When Nb₈Ni₃Pt (I4mm, tetragonal) is calculated with GGA-PBEsol, the formation enthalpy is -0.18 eV atom⁻¹. When a two-dimensional (2D) nanosheet of NbS₃SeW (P2₁/m, monoclinic) (1 layer thick) is calculated with MS1 (remark: doubtful: it includes the strain energy of another functional's geometry), the formation enthalpy is -0.84 eV atom⁻¹. When a neutral Hf vacancy in a sheet of HfZrS4 (24-atom cell) is calculated with r²SCAN+D3(BJ)-ATM, the ionization energy is 6.60 eV. When BCoNSc(100) surface (P4/nmm, tetragonal) (9.9 Å thin film) is calculated with GGA-PBEsol, the DOS near EF (about ±0.2 eV) is 0.459 states/eV per atom.